DFT results

| formula | space group | system | theory | remark | result |
|---|---|---|---|---|---|
| Hf1 Pt2 S10 Ta2 | P-1, No. 2 | As_{S} defect (next to 1 Hf and 2 Ta), 1/20 substitution | optPBE-vdW | doubtful: it includes the strain energy of another functional's geometry | substitution energy 1.80 eV |
| In5 Pt1 Y3 | P31m, No. 157 | Hg_{In} defect (9-fold site), 1/15 substitution | HSE06 | - | density of states within about 0.4 eV of the Fermi level 0.245 states/eV per atom |